Calculated properties

- diamond-cubic Ge (Fd-3m), Bi on Ge's site next to S on Ge's site, at the measured lattice, charge 0, spin 1/2, about Cs symmetry, nucleus: S with 3 Ge at 2.31 to 2.67 Å, part of the defect, 2.67 Å from the atom with the most spin: DD-PBE0 on HSE06 geometries (remark: this charge is never the stable one; sensitive to the k-mesh) CQ(³³S) 21.3 MHz, spin-up minus spin-down electron count in the atom's Voronoi cell 0.124 electrons
- Zn-site-doped InGaZnO₄ (R3m, B/(B + Zn) = 6.25 at.%, N_B = 7.7×10²⁰ cm⁻³), crystal with Ga and Zn in separate layers, periodic array of neutral dopants, at the undoped r2SCAN lattice, a competing form, site symmetry m: r2SCAN (remark: not checked against measurements) energy relative to the preferred form with site symmetry m 0.04 eV, average B nearest-neighbor distance 1.722 Å, d_min(B–NN) 1.411 Å, largest distance from B to a nearest neighbor 2.645 Å, distance of B from the ideal lattice position 0.61 Å
- zinc-blende InP (F-43m), Ag on In's site, charge -2, atom: In with 4 P at 2.52 to 2.58 Å, 4.1 Å from the defect: PBEsol ΔSCF on r2SCAN geometries (remark: such values missed their lab check, which had only other elements; one k-point can split like atoms by about 0.3 eV) ΔBE(In 3d) vs. defect-free bulk -0.56 eV
- aqueous cleavage of the Si-Si bond of Si(OH)3-SiH2CH3 (a cluster model of carbon-doped silicon) by HF, 3 extra explicit H2O, [etchant] = 1 M, associative pathway: DLPNO-CCSD(T)/CBS//B3LYP-D4 plus ωB97M-V/SMD solvation (remark: this method missed its lab check) overall free-energy barrier ΔG‡ (25 °C, largest climb from the reactants or any earlier minimum) 112.5 kJ/mol, log10 of the pseudo-first-order Eyring rate constant per bond in s⁻¹ at 25 °C and 1 mol/L etchant -6.9
- Ni substituting for Ru at the Σ7 (321)[1̄11] symmetric tilt grain boundary in CsCl-type RuAl, area per solute atom of 1.00 nm²: r2SCAN (remark: not checked against measurements) segregation energy at the most stable site, relative to a substitutional site in bulk RuAl (negative = favorable segregation) -0.52 eV
- HZO (Pc), nearest-neighbor Al_Zr–Y_Hf pair, polar o-phase, (001) planes stacked Hf/Zr/Hf/Zr, q = -1, spin state S = 1/2, local symmetry ~C1: DD-PBE0 on HSE06 geometries (remark: this charge is never the stable one) total spin-up minus spin-down population of the Al atoms -0.01 electrons, total spin-up minus spin-down population of the Hf atoms 0.00 electrons, total spin-up minus spin-down population of the O atoms 1.03 electrons, total spin-up minus spin-down population of the Y atoms 0.00 electrons, total spin-up minus spin-down population of the Zr atoms -0.01 electrons
- product complex of the gas-phase abstraction Rh(MeCp)(chd) + O → Rh(cyclo[C(CH2)CHCHCHCH])(chd) + OH, triplet; chd: 1,3-cyclohexadiene: ωB97X-D3(BJ) entropy relative to the separated reactants at 298 K and 1 bar -118.6 J/(mol K), Rh···O separation in the additional bonding contact between the reactants 1.94 Å, Rh–O Mayer BO (additional inter-reactant bond) 0.85, overall charge on the first reactant's atoms by Hirshfeld (stockholder) partitioning 0.41 e, net spin population (α − β) on the first reactant moiety 1.85
- monoclinic ZrO2 (P21/c), F on O's site next to N on O's site, charge +1, spin 1/2, on the O site with 3 Zr at a mean 2.09 Å and the O site with 3 Zr at a mean 2.09 Å, about C1 symmetry, nucleus: Zr with 5 O at 2.05 to 2.22 Å, 1 N at 2.13 Å and 1 F at 2.35 Å, 2.13 Å from the atom with the most spin: r2SCAN on HSE06 geometries (remark: this charge is never the stable one) spin-up minus spin-down electron count in the atom's Voronoi cell -0.007 electrons
- rock-salt-structured MgO with 4 Sc-for-Mg substitutions and 2 Mg vacancies among 16 formula units, lowest-energy arrangement identified, zero stress, space group C2/m: PBEsol (remark: not checked against measurements) lowest zone-center optical phonon frequency of the 30-atom cell without LO-TO splitting 174 cm^-1, ω_max(Γ) (optical modes, 30-atom cell, no LO-TO splitting) 663 cm^-1
- amorphous SiOₓ with x = 1.75 (modelled as Si40O70), one He atom, at one cell's bottleneck, in a ring of 8 Si and 8 O atoms, centred 2.39 Å from the nearest atom of the undisturbed glass, closest contact He to O 2.48 Å: r2SCAN+rVV10 (remark: the glass is a bond-switching model) diffusion jump length λ 5.9 Å, greatest start-to-end displacement of an atom of the glass matrix in the activated hop 0.0 Å, hopping barrier for that one jump from its shallower minimum, using coarser settings 0.11 eV, hopping barrier for that one jump from its deeper minimum, using coarser settings 0.11 eV
- formation of ScI* and I* from adsorbed ScI₂ on (010)-oriented ScSi with Sc/Si surface termination (Miller indices for c < a < b): harmonic transition-state theory on optB88-vdW//rev-vdW-DF2 (remark: the same calculation in rev-vdW-DF2 missed its lab check on barriers) log10 of the forward rate constant in s⁻¹ at 200 °C 2.5, log10 of the forward rate constant in s⁻¹ at 300 °C 4.2, log10 of the forward rate constant in s⁻¹ at 400 °C 5.4, base-10 logarithm of the per-site reverse rate constant in s⁻¹ at 300 °C and unit coverages 9.5
- bare β-Si3N4(0001), etch step Br2(g) → Br (on 1 N and 1 Si) + Br (on 1 Si) (Br2 breaking its Br-Br bond), 1.50 nm² cell: transition-state theory on rev-vdW-DF2//r2SCAN+rVV10 (remark: not checked against measurements; a lower path may exist; the surface is metastable, as it has a lower form) base-10 logarithm of the first-order rate constant in s⁻¹ for reaction of the adsorbed reactant at 25 °C 3.2, base-10 logarithm of the first-order rate constant in s⁻¹ for reaction of the adsorbed reactant at 250 °C 7.2, base-10 logarithm of the first-order rate constant in s⁻¹ for reaction of the adsorbed reactant at 600 °C 9.3
- amorphous mixed oxide of indium, gallium and zinc in the atomic proportions 3:1:2, In atom (with a share of the trapped electrons; neighbours O at 2.12, 2.14, 2.30 and 2.37 Å; nearest metal In at 2.87 Å; 1.69 Å from the defect) at an O vacancy with one H 4.0 Å away (charge -1; as H on metal; the missing O was bonded to 2 In and 2 Zn; the metals nearest to the vacant site are In at 1.3 Å, In at 1.7 Å, In at 2.8 Å, Zn at 3.8 Å and Ga at 3.8 Å): r2SCAN (remark: a learned potential made the glass; metals trap two of the electrons, and in HSE06 such forms are almost never as stable as charge +1) number of s electrons gained within the atom's sphere on introducing the defect 0.07
- H atom on Al-terminated θ-CuAl₂ (001) in the presence of 8.2 adsorbed N per nm², in-plane cell area 1.46 nm²: r2SCAN+rVV10//rev-vdW-DF2 (remark: the same calculation in rev-vdW-DF2 missed its lab check on clean surfaces; the surface itself rearranges; the layer rearranges into a lower form than its reference; the search may have missed a lower arrangement of the layer; may include a further rebuilding of the surface) formation energy referenced to gas-phase H₂ -0.15 eV, adsorption energy penalty vs. the clean surface (positive = weaker binding) -0.08 eV
- HF-mediated Si–O bond scission in the SiO₂ model cluster SiF₃-OSi(OH)₃ in water, 6 extra explicit H2O, [etchant] = 1 M, associative pathway: ωB97M-V/SMD//B3LYP-D4 (remark: this method missed its lab check) Gibbs free energy of the third intermediate (adduct) relative to the separated reactants at 25 °C -18.1 kJ/mol, free energy of the fourth transition state (Si–O bond breaking with hydrogen transfer) with respect to the isolated reactants at 25 °C 7.1 kJ/mol, ΔG of the product complex vs. separated reactants (25 °C) -2.4 kJ/mol
- In-Ga-O in the amorphous phase (In:Ga at. ratio 2:1), O atom (bonded to 2 In and 2 Ga; 3.51 Å from the defect) at an O vacancy (charge 0; the missing O was bonded to 4 In; nearest metals In at 1.8 Å, In at 1.9 Å, In at 2.4 Å, In at 2.5 Å and Ga at 3.5 Å): r2SCAN (remark: not checked against measurements; a learned potential made the glass; with the core hole its sign may differ) O 1s BE shift (initial state only) vs. mean O BE of the defect-free film 0.33 eV, initial-state chemical shift of the O 1s XPS binding energy from the same atom's defect-free value -0.20 eV
- hydroxylated α-Al₂O₃(0001) with 15.3 bridging OH per nm², reaction O-H* + O-Ti(OH)3* → (O)2Ti(OH)2* + H2O (condensation; following O-H* + TiCl4 → O-TiCl3* + HCl and then O-TiCl3* + H2O → O-TiCl2(OH)* + HCl and then O-TiCl2(OH)* + H2O → O-TiCl(OH)2* + HCl and then O-TiCl(OH)2* + H2O → O-Ti(OH)3* + HCl; the grafted Ti is bonded to one O and two OH of the surface), in-plane supercell area of 1.37 nm²: transition-state theory on r2SCAN+rVV10 (remark: not checked against measurements; the products lie above the transition state) decimal log of the per-second rate constant for surmounting the reaction barrier at 100 °C 6.3, decimal log of the per-second rate constant for surmounting the reaction barrier at 200 °C 7.7, decimal log of the per-second rate constant for surmounting the reaction barrier at 300 °C 8.6, decimal log of the per-second rate constant for surmounting the reaction barrier at 400 °C 9.2
- α-cristobalite SiO₂(101) slab terminated by 4.9 single Si–OH groups per nm² of surface, etch step (*NH)Si(CH3)3 + HF(g) + H2O(g) → *NH2 + H2O(g) + SiF(CH3)3(g) (HF breaking the last Si-N back bond, with H2O as the proton's relay), simulation cell of 1.63 nm²: rev-vdW-DF2//r2SCAN+rVV10 (remark: not checked against measurements; a better way to the gas may need less) desorption energy E_des of both gas-phase products 1.13 eV
- hexagonal La2O3 (P-3m1), Y on La's site next to interstitial H, charge +1, C1 symmetry, local vibrational mode: the highest of 3, mainly a stretch of O-H: r2SCAN fraction of the mode's kinetic energy localized on the defect's H atom 0.94, mode kinetic energy fraction on O at 0.98 Å from the defect's H 0.06, angle of the mode eigenvector to the crystallographic c axis at the defect's hydrogen atom 36 deg
- HfO₂/SiO₂/strained-Si₀.₇₅Ge₀.₂₅(001) stack (Si in-plane lattice parameter), Si atom (bonded to 2 H at 1.48 to 1.49 Å, 1 O at 1.64 Å and 1 Ge at 2.38 Å; bonded to the added H; 0.2 Å into the amorphous SiO2 from the Si0.75Ge0.25/SiO2 interface at the channel's lower face) at interstitial H (charge 0; spin moment 1 μB; 1.4 Å into the amorphous SiO2 from the Si0.75Ge0.25/SiO2 interface at the channel's lower face) in a stack: HSE06 ΔSCF (remark: atoms' shifts narrowly missed their lab check; one small model of the interface; the alloy is an ordered stand-in; the mean of any spin-split line; the frozen core made Si's shifts 12% too large in test molecules) Si 2p core-level shift relative to the same atom in the defect-free structure 0.19 eV
- ZnF₂(110) slab, ligand transfer F* + Hacac → acac* + HF, which hands acac to a top Zn atom (originally bonded to 5 F), surface area of 1.65 nm² per cell: ωB97M-V//r2SCAN+rVV10 (remark: r2SCAN+rVV10 missed its lab check on barriers; a lower path may exist; the product has a lower form) overall energy barrier, desorption included (largest energy rise from any state to any later state) 1.74 eV
- aqueous reaction Si(OH)₃-CH₃ + H2O (Si–C cleavage, low-k organosilicate cluster model), no explicit water beyond the model, etchant concentration 1 mol·L⁻¹, direct mechanism, no adduct formed: ωB97M-V/C-PCM//B3LYP-D4 (remark: this method missed its lab check; the change with temperature is unreliable) log₁₀(k_TST/s⁻¹) per bond (pure H₂O, 80 °C) -19.3, log₁₀(k_TST/s⁻¹) per bond (pure H₂O, 160 °C) -14.3
- tetragonal strontium titanate (I4/mcm), nearest-neighbor V_O–Hᵢ pair, charge +1, Cs but nearly C2v symmetry, local vibrational mode: the 3rd highest of 3, a bend or wag of H across its bonds to Ti and Ti: RPBE at r2SCAN's lattice (remark: the perfect host has unstable modes in r2SCAN; the H fills the vacancy; may lie within the host's longitudinal optical band) harmonic vibrational frequency (70-site supercell, single k-point) 842 cm^-1
- an O vacancy near the interface of orthorhombic Hf0.5Zr0.5O2(100) on amorphous Al2O3, 0.7 Å into the amorphous Al2O3 from interface 1: r2SCAN (remark: one site in one model; shallow levels aren't counted; a lower structure may be missing) lowest-formation-energy charge state at the VBM of orthorhombic Hf₀.₅Zr₀.₅O₂ 2 e, most stable charge state for EF at the conduction band minimum of orthorhombic Hf₀.₅Zr₀.₅O₂ 0.00 e
- amorphous In-Ga-Zn oxide (In:Ga:Zn = 3:2:1), In atom (neighbours O at 2.08, 2.10, 2.26, 2.30 and 2.61 Å; H at 1.83 Å; nearest metal In at 3.44 Å; 1.83 Å from the defect) at interstitial H (charge -1; as H on metal; nearest metals In at 1.8 Å, In at 1.9 Å, Zn at 3.0 Å, In at 3.2 Å and Ga at 3.2 Å): LAK on r2SCAN geometries (remark: such values missed their lab check, which had only other elements; a learned potential made the glass; usually not the lowest form at this charge; includes a lasting rearrangement of the glass) ¹¹⁵In quadrupolar coupling constant C_Q 197 MHz, quadrupole asymmetry parameter η 0.45
- Si diffusion along the Σ3 (112)[1-10] symmetric tilt grain boundary in fcc Al: RPBE (remark: the same calculation in r2SCAN missed its lab check) ΔE_seg (reference: most stable solute site in bulk Al, negative = segregation favored) -0.16 eV
- (2×2)-O_hcp/Ru(0001) at θ_O = 0.25, surface O atom (bonded to 3 Ru, and to Mo of the adsorbate; 0.2 Å above the adsorbate-free surface's top heavy atom) beside intact adsorbed Mo(NtBu)2(NMe2)2, adsorbate coverage of 0.57 per nm²: PBEsol ΔSCF on r2SCAN+rVV10 geometries (remark: its lab check passed, but had no case like this) O 1s binding energy (referenced to the Fermi level, calibrated to one measured line) 530.87 eV
- In-Ga-O in the amorphous phase (In:Ga at. ratio 1:1), In atom (with a share of the trapped electrons; neighbours O at 2.10, 2.11 and 2.13 Å; nearest metal In at 2.76 Å; 1.49 Å from the defect) at an O vacancy with one H 3.4 Å away (charge -1; as H on metal; the missing O was bonded to 3 In and 1 Ga; the metals nearest to the vacant site are In at 1.5 Å, In at 2.0 Å, Ga at 2.2 Å, In at 3.3 Å and Ga at 3.6 Å): LAK ΔSCF on r2SCAN geometries (remark: not checked against measurements; a learned potential made the glass; metals trap two of the electrons, and in HSE06 such forms are almost never as stable as charge +1; without the cell's charged background, about 0.2 eV higher per unit of positive charge) In 3d binding energy relative to the average for indium in the defect-free film -0.28 eV
- rhombohedral Bi2Se3 (R-3m), Sb on Se's site, on the 6c site with 3 Bi neighbours at a mean 2.85 Å: HSE06 nearest-neighbour Sb–Se distance, charge state +5 2.56 Å, Δr(Sb) from the lattice site, q = +5 1.53 Å, nearest-neighbour Sb–Bi distance, charge state -1 2.97 Å, Δr(Sb) from the lattice site, q = -1 0.41 Å
- amorphous In-Ga-Zn oxide (In:Ga:Zn = 2:1:2), In atom (bonded to 4 O; to 5 O without the defect; 2.61 Å from the defect) at an O vacancy (charge +2; the missing O was bonded to 1 In, 1 Ga and 1 Zn; nearest metals Ga at 1.9 Å, Zn at 2.0 Å, In at 2.6 Å, Ga at 3.3 Å and Ga at 3.3 Å): HSE06 on r2SCAN geometries (remark: such values missed their lab check, which had only other elements; a learned potential made the glass; includes a lasting rearrangement of the glass) ¹¹⁵In quadrupolar coupling constant C_Q 285 MHz
- inward diffusion of P at the Mo(111) surface, 1.9 P atoms/nm², from its most stable site on the surface to that 2.15 to 4.3 Å deep: RPBE + harmonic transition-state theory on rescaled rev-vdW-DF2 geometries and vibrations (remark: not checked against measurements; run without spin, though it may be magnetic; the saddle leads to a state with a displaced host atom) log10 of the rate coefficient in 1/s at 200 °C -47.5, log10 of the rate coefficient in 1/s at 300 °C -37.2, log10 of the rate coefficient in 1/s at 400 °C -29.9
- surface-hydroxylated bixbyite-structured Y₂O₃(111) bearing 3.1 bridge-bonded OH per nm², F atom (in C5HF6O2; bonded to C; one of 6 alike) of reacted hexafluoroacetylacetone (enol) (split into C5HF6O2 (on Y) and H (on O)), adsorbate coverage of 0.52 per nm²: HSE06 ΔSCF on r2SCAN+rVV10 geometries (remark: its lab check passed, but had no case like this; other products may be lower) F 1s core ionization energy (relative to the vacuum level of the surface with no adsorbate, calibrated using one experimental peak) 693.00 eV